Computed values

RhTaB (No. 63) by r2SCAN => interband ε2 (3 eV) 20, interband ε2 (5 eV) 11
RbAgThCl6 (P-31c) by r2SCAN with spin–orbit coupling => valence spin splitting 0.00 meV, valence spin splitting coefficient α 0.00 eV Å, conduction spin splitting 0.00 meV, conduction spin splitting coefficient α 0.00 eV Å
In4Ni2La5 (No. 55) by r2SCAN => electrons per atom (filled shells, In 5s) 1.2, band centre from the Fermi level (filled shells, In 5s) -5.49 eV, electrons per atom (filled shells, In 5p) 2.0, band centre from the Fermi level (filled shells, In 5p) -1.66 eV
BiLiCs2Cl6 (No. 225) by r2SCAN+rVV10 => electron density of states mass 2.7 m_e, effective density of conduction states at 300 K 1.1e+20 per cm³, distance to the next conduction band 0.00 eV, hole mass 1.6 m_e, hole density of states mass 6.2 m_e, effective density of valence states at 300 K 3.9e+20 per cm³
TaCuS3 (No. 11) by r2SCAN with spin–orbit coupling => valence spin splitting 0.00 meV, valence spin splitting coefficient α 0.00 eV Å, conduction spin splitting 0.00 meV, conduction spin splitting coefficient α 0.00 eV Å
CdAs2 (No. 98) by r2SCAN+rVV10 => distance to the next valence band 0.41 eV
RuCoNaCl6 (No. 5) by r2SCAN+U => mean Bader basin volume (Na) 9.7 Å³, mean Bader basin volume (Co) 10.6 Å³, mean Bader basin volume (Ru) 13.5 Å³, mean Bader basin volume (Cl) 28.5 Å³
NiO2F (No. 20) by r2SCAN+U => permittivity at 633 nm (ε1) 1.2, permittivity at 633 nm (ε2) 1.1
In3IrCa2 (No. 194) by r2SCAN => resistivity times mean free path along worst axis 21.3 ×10⁻¹⁶ Ω m²
Sn4InTe5 (No. 71) by r2SCAN+rVV10 => reflectance (450 nm) 69 %, reflectance (550 nm) 71 %, reflectance (633 nm) 76 %, reflectance (650 nm) 75 %
GaMn5 (No. 65) by r2SCAN => formation energy -0.1 eV per atom
In3ZnTi4 (No. 123) by r2SCAN => nearest neighbours (Ti–Zn) 2.77 Å, nearest neighbours (In–In) 2.95 Å, nearest neighbours (Ti–Ti) 2.95 Å